Calculated properties

Cu₂GaAlS₄ [I-42m] by r²SCAN => E_form -0.83 eV atom⁻¹
hexagonal Ga₂S₃, at a temperature of 300 K by r²SCAN => phonon frequency below which 50% of the heat is carried 40 cm^-1, phonon frequency below which 90% of the heat is carried 73 cm^-1
Cu2InGaS4 [I-42m] by r2SCAN with spin–orbit coupling (remark: The undoped crystal's own electrons and holes change the coefficient by 10 μV/K or more up to 10¹⁸ per cm³ at 600 K and up to 10¹⁹ at 900 K, and the second set's often at heavier doping and lower temperature too. Those values, of which some even have their sign reversed, hang on the gap, and on giving electrons and holes the same relaxation time. r2SCAN usually makes a gap too narrow. HSE06 gives these bands a gap of 1.42 eV) => undoped Seebeck coefficient α at 300 K (scattering rate ∝ DOS) -948 μV K⁻¹, undoped Seebeck coefficient α at 600 K (scattering rate ∝ DOS) -462 μV K⁻¹, undoped Seebeck coefficient α at 900 K (scattering rate ∝ DOS) -296 μV K⁻¹
W₃MoTe₆Se₂ [P3m1], electron transport by HSE06 with spin–orbit coupling => thermoelectric power (TEP) at 300 K with doping of 1e+18 per cubic centimetre -402 μV K⁻¹, thermoelectric power (TEP) at 300 K with doping of 1e+19 per cubic centimetre -217 μV K⁻¹, thermoelectric power (TEP) at 300 K with doping of 1e+20 per cubic centimetre -58 μV K⁻¹
CaPdP₂O₇ [Imma], electron transport by HSE06 with spin–orbit coupling => thermoelectric power (TEP) at 600 K with doping of 1e+18 per cubic centimetre -742 μV K⁻¹, thermoelectric power (TEP) at 600 K with doping of 1e+19 per cubic centimetre -543 μV K⁻¹, thermoelectric power (TEP) at 600 K with doping of 1e+20 per cubic centimetre -345 μV K⁻¹, thermoelectric power (TEP) at 600 K with doping of 1e+21 per cubic centimetre -145 μV K⁻¹
HfSnSi₂O₇ [C2] by r²SCAN (remark: signs depend on the cell's orientation) => piezoelectric strain coefficient d14 -42.9 pC/N, piezoelectric strain coefficient d16 42.4 pC/N, piezoelectric strain coefficient d21 0.0 pC/N, piezoelectric strain coefficient d22 -0.9 pC/N, piezoelectric strain coefficient d23 0.2 pC/N, piezoelectric strain coefficient d25 -2.6 pC/N
CaCu3Cr2Sb2O12 [Pn-3] by r2SCAN+U and HSE06 => position of the strongest infrared absorption band 527 cm^-1, highest infrared intensity among the vibrational modes 5176 km/mol, combined IR intensity of all vibrational modes 14477 km/mol, maximum polar-mode LO frequency ωLO 748 cm^-1
BaLa₂WO₇ [P2₁/c] by r²SCAN => E_form -3.28 eV atom⁻¹
Ca₂Pb [Pnma], at a temperature of 600 K by r²SCAN => upper cut-off frequency enclosing 50% of the integrated spectral thermal conductivity κ(ω) for 100 nm grains 32 cm^-1, upper cut-off frequency enclosing 90% of the integrated spectral thermal conductivity κ(ω) for 100 nm grains 123 cm^-1
Sn₂P₂Se₆ [Pc] by r2SCAN+rVV10 and r2SCAN => second-order elastic constant C11 45.6 GPa, second-order elastic constant C12 16.5 GPa, second-order elastic constant C13 12.3 GPa, second-order elastic constant C22 35.4 GPa, second-order elastic constant C23 16.6 GPa, second-order elastic constant C33 28.7 GPa
h-MnInO₃ [P6₃cm] by r2SCAN+U and HSE06 => maximum thickness-shear electromechanical coupling coefficient k² 0.7 %, maximum effective transverse piezoelectric coefficient e31,f 0.37 C/m², highest figure of merit for piezoelectric energy harvesting 0.92 GPa
Zn₄P₆N₁₂Te [I-43m] by r²SCAN => second-order elastic constant C11 254 GPa, second-order elastic constant C12 124 GPa, second-order elastic constant C44 101 GPa
Sr2SiS4 [P21/m], holes by HSE06 with spin–orbit coupling => thermoelectric power (TEP) at 300 K with doping of 1e+18 per cubic centimetre 590 μV K⁻¹, thermoelectric power (TEP) at 300 K with doping of 1e+19 per cubic centimetre 393 μV K⁻¹, thermoelectric power (TEP) at 300 K with doping of 1e+20 per cubic centimetre 205 μV K⁻¹, thermoelectric power (TEP) at 300 K with doping of 1e+21 per cubic centimetre 52 μV K⁻¹
SrAs [P-62m], at a temperature of 600 K by r2SCAN+rVV10 => lattice thermal conductivity 2.2 W/(m K), isotopically pure κph 2.2 W/(m K), phonon thermal conductivity κph in grains of size 100 nm 1.8 W/(m K), phononic thermal diffusivity 1.6 mm²/s, volumetric heat capacity at constant volume 1.35 MJ/(m³ K), heat-capacity-weighted mean anharmonic linewidth relative to frequency (%) 2.9
Nd₂O₂Se [P-3m1], electron transport by HSE => maximum power factor divided by relaxation time at 300 K 6.4 ×10¹⁰ W/(m K² s), maximum power factor divided by relaxation time at 600 K 17 ×10¹⁰ W/(m K² s), maximum power factor divided by relaxation time at 900 K 31 ×10¹⁰ W/(m K² s)
wurtzite InP, at a temperature of 300 K by r2SCAN+rVV10 => phonon frequency below which 50% of the heat is carried 49 cm^-1, phonon frequency below which 90% of the heat is carried 93 cm^-1